Computed values

Formula; Symmetry; System; experimental value; Theory; Remark; Result
GaB3N3P; P3m1; on the lattice of AlB3N3P; -; PBE+D3(BJ); -; theoretical lowest direct band-gap energy E_dir 0.834 eV
ZnPbTe2; P3m1; -; -; rev-vdW-DF2; -; V/N 32.0 Å^3/atom
Pd2SrAs2; I4/mmm; at 8 GPa; -; r2SCAN; -; V/N 18.5 Å^3/atom
V3TaO8; Amm2; -0.5% uniaxial strain along [010]; -; PBEsol; -; net magnetization 0.33 μ_B/atom
moissanite-6H (carborundum); -; +0.8% biaxial strain in the (0001) plane; unstrained SiC (6H, P63mc): hole mass = 1 m_e; mBJ; -; directional harmonic mean hole mass ⟨1/mh*⟩⁻¹ 0.609 m0
GeBiSbSe4; I-4m2; -; -; r2SCAN; doubtful: it includes the strain energy of another functional's geometry; formation energy per atom -0.18 eV/atom
CuVBr2F; P2/m; at 2.5 GPa; -; r2SCAN; -; V/N 19.5 Å^3/atom
Ni2Rb3KO4; Amm2; +1.2% biaxial strain in the (001) plane; -; PBE; -; "cell length a 6.006 Å; lattice parameter b 6.012 Å; unit-cell edge length c 13.00 Å; ρ_calc 3.374 g/cm^3; average distance from each atom to its closest neighbor 2.158 Å; minimum first-shell coordination distance d_min of O 1.697 Å"